DFT results

Crystal  Case  Theory  Remark  EB(F 1s) − EB(F 1s, F bonded to Ti in TiF4 gas) [eV]  Initial-state contribution to the fluorine 1s chemical shift from fluorine bonded to titanium in TiF4 vapour [eV]  Final-state contribution to the F 1s core-level shift relative to F bonded to Ti in gas-phase TiF4 [eV]
hydroxylated monoclinic HfO2(-111) surface (2.3 terminal OH/nm², 2.3 bridging OH/nm²)  F atom (bonded to Ti, and to Hf of the surface; one of 2 alike) of intact adsorbed TiF4, coverage 0.76 per nm²  r²SCAN ΔSCF on r²SCAN+rVV10 geometries  not checked against measurements  -2.36  -0.87  -1.49